Computed values

Compound & System & Theory & Result \\
\hline
first activated complex formed as H3PO4 splits the aluminum–phosphorus bond of Al(OH)2(H2O)-PH2 (a cluster mimicking AlP) in aqueous solution & 3 further explicit waters, etchant at 1 mol/L, a path on which the metal first binds the new group; at this point: Al-O forms and H transfer & B3LYP-D4/C-PCM & d(Al–P) for the bond to the leaving group 2.363 Å; abs(ν_imag) 486 cm^-1; Al-O distance (forming bond) 2.213 Å; attack angle relative to the bond to the leaving group 86 degrees \\
intermediate 3 for the H3PO4-mediated scission of the Al–P bond in Al(OH)2(H2O)–PH2 (model cluster for AlP) in water & 3 further explicit waters, etchant at 1 mol/L, a path on which the metal first binds the new group; at this point: with the bond whole and a new group other than water on the metal & B3LYP-D4/C-PCM & d(Al–P) for the bond to the leaving group 2.738 Å \\
third transition structure for aqueous oxidation of the Al-P bond in AlCl2(H2O)-PH2 (AlP cluster) by H2O2 & 3 further explicit waters, etchant at 1 mol/L, multistep oxidation; at this point: 2 H transfers & B3LYP-D4/C-PCM & d(Al–P) for the bond to the leaving group 2.612 Å; abs(ν_imag) 605 cm^-1 \\